Computed values

| compound | method | remark | base-10 logarithm of the per-site forward rate constant in s⁻¹ at 200 °C and unit coverages | base-10 logarithm of the per-site forward rate constant in s⁻¹ at 300 °C and unit coverages | base-10 logarithm of the per-site forward rate constant in s⁻¹ at 400 °C and unit coverages | log10 of the reverse rate constant in s⁻¹ at 300 °C, per site at unit coverages |
|---|---|---|---|---|---|---|
| reaction MoCp(CO)2(NO)* + H* → Mo(CO)2(NO)* + CpH* on Mo(110) | harmonic transition-state theory on optB88-vdW//rev-vdW-DF2 | the same calculation in rev-vdW-DF2 missed its lab check on barriers; only an estimate, as no saddle converged | -22.9 | -16.4 | -11.8 | -8.2 |